First-principles data

Crystal  Case  Method  Remark  Result
gaseous WF5(NHMe)  name: pentafluoro(methylamido)tungsten  ωB97M-V//ωB97X-D3(BJ)  -  nitrogen 2p content of the orbital vacated by vertical electron removal 60 %; fluorine 2p content of the orbital vacated by vertical electron removal 12 %; tungsten 5d content of the orbital vacated by vertical electron removal 12 %; hydrogen 1s content of the orbital vacated by vertical electron removal 9 %; carbon 2p content of the orbital vacated by vertical electron removal 5 %; root-mean-square radius of the orbital emptied on vertical ionisation 1.6 Å
the gas-phase insertion RuCl2(CO)3 + SiH2 → Ru(SiH2Cl)Cl(CO)3  -  ωB97X-D3(BJ)  -  reaction entropy ΔSr (298 K, 1 bar) -157.6 J/(mol K); ZPE contribution to the enthalpy of reaction 17.2 kJ mol⁻¹
surface reaction CCHC_ads → CHC_ads + C_ads over Ir(111)  -  optB88-vdW//rev-vdW-DF2  not checked against measurements  ΔE of reaction with adsorbates at infinite separation 0.11 eV
fluorinated α-Al2O3(0001), with 15.3 bridging F per nm², after replacing 1.5 O per nm² by 2 F each  1.37 nm² cell  r2SCAN+rVV10  a rebuilt layer, which a real surface needn't reach  mean q_Bader of added F (bound to 3 Al, at least one of them > 0.6 Å above the F) -0.92 e; ⟨d(F–Al)⟩ for added F with 3-fold Al coordination and at least one bonded Al more than 0.6 Å above it 1.944 Å